DFT results

| Formula | Case | Functional | Remark | Y–O distance (attacked atom to leaving atom) [Å] | Separation between the Y under attack and the incoming molecule's O [Å] | Distance between the O of the molecule and the transferred H [Å] | O···H distance (leaving atom to transferred atom) [Å] |
|---|---|---|---|---|---|---|---|
| vitreous Y2Si2O7 | reaction Y-O + H2O → Y-OH + H-O of one molecule with one Y-O bond, at one 2.19 Å bond picked as typical, with the attacked Y bonded to 7 O, and the leaving O to 1 Si and 2 Y at angles of 108° and 141° to the bond, in the product | r²SCAN+rVV10 | a learned potential made the glass; other bonds change too; the attacked bond doesn't fully break | 2.38 | 2.43 | 2.21 | 0.98 |
| vitreous Y2O3 | reaction Y-O + H2O → Y-OH + H-O of one molecule with one Y-O bond, at one 2.27 Å bond picked for a low product and as typical, with the attacked Y bonded to 7 O, and the leaving O to 4 Y at angles of 93°, 123° and 133° to the bond, with the molecule beside it, before it reacts | r²SCAN+rVV10 | a learned potential made the glass; other bonds change too | 2.30 | 2.40 | 1.06 | 2.53 |